[r²SCAN+U shifted to the HSE06 gap] MnO₈PbSe₂ in #155: static refractive index n(0) = 1.92, high-frequency dielectric constant = 3.70, n at 589 nm = 1.96, optical anisotropy Δn in the long-wavelength limit = 0.034, birefringence at a wavelength of 589 nm = 0.036, Abbe number = 35
[r²SCAN+rVV10] Cs₂O₂PdRb in #58: spacing between the uppermost valence band and the next one of like spin = 0.00 eV
[r²SCAN+U shifted to the HSE06 gap] CaF₆MgNi in #163: photon energy at which the direct absorption coefficient reaches 1 μm⁻¹ = 6.74 eV, calculated absorption onset energy minus bandgap = 0.09 eV, photon energy at which the direct absorption coefficient reaches 10 μm⁻¹ = 8.35 eV, direct-transition absorption coefficient α(589 nm) = 0.00 per μm, ideal PCE at 0.5 μm absorber thickness (direct transitions only) = 0.0 %
[r2SCAN] Al₂BCaFe₂ in #123: abs. cross section per particle volume (small sphere in water, 400–700 nm) = 18 μm²/μm³, abs. cross section per particle volume (small sphere in water, 700–1350 nm) = 6.9 μm²/μm³